Computed values

## WFeP2 (P63/mmc)
DFT-r2SCAN results
shear modulus of elasticity: 137.2 GPa
E: 333 GPa

## Cs$_3$O$_4$V (P2$_1$3), no spin
r²SCAN+U results
heat of formation: -2.29 eV/atom

## CaPuF5 (P4/mmm)
DFT-r2SCAN results
average volume per atom: 12.4 Å³ per atom

## Ba2HgMoO6 (R-3)
DFT-r2SCAN results
heat of formation: -2.29 eV/atom

## MnOsO4 (P21/c)
DFT-r2SCAN results
maximum on-site magnetic moment: 2.57 Bohr magnetons
volume magnetization μ$_{0M}$: 0.00 T
energy by which FM order is favored over the best competing order: -42 meV per magnetic atom

## Br$_8$Na$_2$Ti$_3$ (R3m)
r²SCAN+rVV10 results
maximum on-site magnetic moment: 1.43 Bohr magnetons
volume magnetization μ$_{0M}$: 0.00 T
energy by which FM order is favored over the best competing order: -136 meV per magnetic atom

## RbCuFeF7 (I4mm)
DFT-r2SCAN results
maximum on-site magnetic moment: 3.74 Bohr magnetons
volume magnetization μ$_{0M}$: 0.00 T

## IrNiW (P2$_1$/m)
DFT-r2SCAN results
density: 17.84 g/cm^3
E$_{coh}$ per atom: 6.68 eV/atom
electronic density of states at the Fermi level N(E$_F$): 0.88 per eV per atom

## Rh$_4$ScZn$_3$ (Im$\bar{3}$m)
DFT-r2SCAN results
magnetic moment: 0.00 Bohr magnetons per atom

## alpha-NaFeO2-type BiKSe$_2$
DFT-r2SCAN results
heat of formation: -0.92 eV/atom

## CdHg$_2$Te$_4$Zn (I$\bar{4}$2m)
DFT-HSE06 results
computed lowest direct bandgap: 0.84 eV

## As$_3$Cl$_2$CsO$_4$ (P1)
r²SCANh results
computed lowest direct bandgap: 4.55 eV
density: 3.27 g/cm^3

## CuFeSe2 (P-42m)
DFT-PBE results
heat of formation: -0.29 eV/atom

## La$_2$LiS$_5$Sc (Cmc2$_1$)
DFT-PBE results
density: 4.20 g/cm^3
E$_{coh}$ per atom: 5.26 eV/atom

## Mg$_2$NNaSe (P4/mmm)
r²SCANh results
computed band-gap energy: 1.21 eV

## CoSe$_2$Zn (I$\bar{4}$2d)
r²SCAN+rVV10 results
computed lowest direct bandgap: 1.31 eV

## CrS$_3$Sc (R$\bar{3}$)
r²SCAN+rVV10 results
average volume per atom: 18.8 Å³ per atom

## O$_5$PaU (Pmma), metal: Li, role: anode
DFT-r2SCAN results
average voltage vs. Li down to 0.05 V: 0.40 V
gravimetric Li capacity (0.05 V lower cut-off): 488 mAh/g
relative volume change upon reaction with lithium down to 0.05 V: 45 %

## TcRhSi2 (Fm-3m)
DFT-r2SCAN results
average volume per atom: 12.7 Å³ per atom

## FeOCl-type INZr(001) surface
r²SCAN+D4 results
ionization energy: 6.15 eV

## K4Pb3Bi3Se10 (C2/m)
r²SCAN+rVV10 results
average volume per atom: 29.6 Å³ per atom

## AgS$_3$Ta (Cmcm)
r²SCAN+rVV10 results
heat of formation: -0.81 eV/atom

## FeInMgS$_4$ (P2$_1$/m)
DFT-r2SCAN results
density: 3.40 g/cm^3
ΔE vs. competing phases: 61 meV/atom
E$_{coh}$ per atom: 3.83 eV/atom

## AgF$_6$GaTl$_2$ (I4/m)
DFT-HSE06 results
computed lowest direct bandgap: 4.65 eV